DFT results

With r²SCAN, we obtain for Ba₈Sr₈Ti₁₅SnO₄₈(110) surface [I4mm] a surface formation energy of 1.17 J m⁻².

Calculations on CaHf₃N₄(101̄0) surface [P6₃/mmc] with r²SCAN yield a surface formation energy of 1.96 J m⁻².

With r²SCAN, we obtain for TbAu₂Al₂(103) surface [P4/nmm] a surface formation energy of 1.30 J m⁻².

With r²SCAN, we obtain for kesterite Cu₂BeSnS₄(112) surface (remark: may be polar) a surface formation energy of 0.54 J m⁻².

With r2SCAN+rVV10, we obtain for Zn₂BeO₃(310) surface [Cmc2₁] a surface formation energy of 1.43 J m⁻².

With r²SCAN, we obtain for ScNbP(001) surface [Pnma] a surface formation energy of 1.92 J m⁻².

Calculations on Ta₃Fe₃AlSi₅(015) surface [Immm] with r²SCAN yield a surface formation energy of 2.35 J m⁻².

With r2SCAN+rVV10, we obtain for the (131) surface of Bi2TeSe5 [Cmcm] a surface formation energy of 0.26 J m⁻².

Calculations on Nb₃Ru₅B₂(311) surface [P4/mbm] with r²SCAN yield a surface formation energy of 2.96 J m⁻².

Calculations on the (2-1-16) surface of PbGa2I6 [R3] with r2SCAN+rVV10 yield a surface formation energy of 0.21 J m⁻².

Calculations on the (010) surface of PrSnGe [Cmcm] with r2SCAN+rVV10 yield a surface formation energy of 1.05 J m⁻².

Calculations on Hg₂CdSe₂S(010) surface [Cmc2₁] with r2SCAN+rVV10 yield a surface formation energy of 0.34 J m⁻².

With r²SCAN, we obtain for Zr₂CoP(111) surface [P2₁/m] a surface formation energy of 1.68 J m⁻².

With r²SCAN, we obtain for Ra₃In₄O₉(022̄7) surface [R3̄m] (remark: may be polar) a surface formation energy of 1.02 J m⁻².

With r²SCAN, we obtain for In₂TeS₄(100) surface [I4/m] a surface formation energy of 0.24 J m⁻².

With r²SCAN, we obtain for the (31-1) surface of Ag4In4WO4(SeO4)7 [Cm] a surface formation energy of 0.46 J m⁻².